compound & space group & system & method & remark & result \\
\hline
amorphous Ga-Zn oxide (Ga:Zn = 5:1) & - & O atom (neighbours Ga at 1.79 Å (which has 3 O), Ga at 1.92 Å (5 O), Ga at 2.02 Å (5 O); 3.16 Å from the defect) at an O vacancy holding one H (charge 0; as H on metal; the missing O was bonded to 2 Ga and 1 Zn; nearest metals Ga at 1.8 Å, Ga at 2.0 Å, Zn at 2.4 Å, Ga at 3.1 Å and Ga at 3.1 Å) & LAK on r2SCAN geometries & not checked against measurements; a learned potential made the glass; this form is never the stable one in HSE06 & oxygen-17 isotropic hyperfine coupling (HFC) -39.1 MHz; ¹⁷O hyperfine coupling A$_{xx}$ (smallest-magnitude principal value) -23.0 MHz; ¹⁷O hyperfine principal value (intermediate in magnitude) -23.5 MHz; oxygen-17 principal hyperfine parameter A of largest magnitude -70.9 MHz \\
three-coordinated Si defect (2 × N, 1 × O neighbors) near the interface of Si(001) with Si$_2$N$_2$O & - & 3.5 Å into the amorphous Si2N2O from interface 1, total charge 0, reaction: Si-H + HF → Si-F + H2 & RPBE + transition-state theory with a kT/h prefactor & one path at one site in one model; not checked against measurements & base-10 logarithm of the zero-point-corrected forward rate in s⁻¹ at 125 °C -2.3; base-10 logarithm of the zero-point-corrected forward rate in s⁻¹ at 400 °C 4.2 \\
the second transition state in the aqueous cleavage of the Ge-O bond of Ge(OH)3-OGe(OH)3 (a cluster model of GeO2) by H3PO4 & - & 3 further explicit waters, etchant at 1 mol/L, associative path; at this point: Ge-O breaks and H transfer & ωB97M-V/SMD//B3LYP-D4 & - & WBI(Ge–O_leaving) 0.39; IAO partial charge of the central Ge 1.74 e; leaving-oxygen IAO charge -0.86 e \\
wurtzite AlN with Mg on 6.25% of the cation sites and compensating vacancies on 2.08% of the N sites & - & stress-free, one quasi-random Al45Mg3N47 cell, single domain & r2SCAN+rVV10 & not checked against measurements & elastic tensor component C$_{11}$ 371 GPa; elastic tensor component C$_{12}$ 134 GPa; elastic tensor component C$_{13}$ 105 GPa; elastic tensor component C$_{33}$ 337 GPa; elastic tensor component C$_{44}$ 111 GPa \\
p(2×1)-O/Mo(110) (0.5 ML, threefold hollow) & - & C atom (in CH3O; bonded to 3 H and O) of reacted SiMe3(OMe) (split into C3H9Si (on O) and CH3O (on Mo)), adsorbate coverage of 0.89 per nm² & r2SCAN+rVV10 & other products may be lower & d(C–H) 1.09 Å; d(C–O) 1.44 Å; Δz above the uppermost heavy atom of the adsorbate-free surface 1.7 Å \\
polar orthorhombic (Pca21) HfO2 with Ca on 3.12% of the cation sites and compensating vacancies on 1.56% of the O sites & - & (111) film at -3% biaxial strain, one quasi-random Hf31CaO63 cell, uniform polarization reversal with oxygen crossing the cation planes, through Pbcm & r2SCAN+rVV10 & - & transition-state cell volume normalized per cation site 31.71 Å3; calculated bandgap energy (at the transition state) 3.77 eV \\
Ti at the Σ5 (001) twist grain boundary in fcc Ir & - & one solute atom per 0.74 nm² & DFT (r2SCAN) & only its sign was checked against measurements & solute-induced change in the work of separation per solute atom in the Rice-Wang model, lowest-energy site on either fracture surface (negative = embrittling) -0.14 eV; solute-induced change in work of separation, with the solute at its most stable site on either fracture surface -0.03 J/m^2 \\
HfO$_2$ (polar orthorhombic Pca2₁) doped with Sc on 6.25% of the cation sublattice and charge-balanced by vacancies on 1.56% of O sites & - & (001) film, biaxial strain ε = -1%, one quasi-random cation arrangement in a Hf$_{30}$Sc$_2$O$_{63}$ cell & r2SCAN+rVV10 & - & Bader charge of Sc (average) 2.11 e; Bader charge of Hf (average) 2.73 e; Bader charge of O (average) -1.36 e \\
hydroxylated rutile SnO2(110), with 4.7 terminal OH and 4.7 bridging OH per nm², after replacing 0.8 OH per nm² by F & - & reaction OH(surface) + 1/2 F2(g) → F(surface) + 1/2 O2(g) + 1/2 H2(g), 1.29 nm² cell & r2SCAN+rVV10 & not checked against measurements; sensitive to the slab's thickness & average ΔE of reaction over the coverage range from zero to the present coverage -0.56 eV \\
monoclinic hafnia & P2$_1$/c & Si$_{Hf}$-S$_{O}$, charge 0, at a 4-fold site of O, C1 symmetry, local vibrational mode: the only one, mainly a stretch of O-Si & RPBE at r2SCAN's lattice & its lab check passed, but had no case like this; may lie within the host's longitudinal optical band & harmonic frequency 819 1/cm \\
aqueous cleavage of the Si-N bond of Si(NHSiH3)2F-NHSiH3 (a cluster model of silicon nitride) by H2O2 (keeping its O-O bond) & - & explicit solvation by 3 further H2O, 1 mol dm⁻³ etchant, by an associative mechanism & r2SCAN-D4/SMD//B3LYP-D4 & this method missed its lab check; the change with temperature is unreliable; ωB97M-V's Si-N barriers are far below those from measured etch rates & log10 of the per-bond transition state theory rate in s⁻¹ at 80 °C in 1 M etchant 3.4 \\
amorphous ternary oxide containing indium and zinc in a mole ratio of 1 to 2 & - & O atom (neighbours Zn at 2.00 Å (which has 4 O), Zn at 2.10 Å (4 O), In at 2.13 Å (5 O), In at 2.24 Å (6 O); 2.61 Å from the defect) at interstitial H (charge 0; as H on metal; nearest metals Zn at 1.7 Å, Zn at 1.8 Å, Zn at 2.5 Å, Zn at 3.1 Å and In at 3.3 Å) & DFT (r2SCAN) & a learned potential made the glass; the structure isn't a minimum in HSE06; this form is never the stable one in HSE06 & integrated s spin density within the atom's PAW sphere 0.002 electrons; atomic p spin population (PAW sphere) 0.065 electrons \\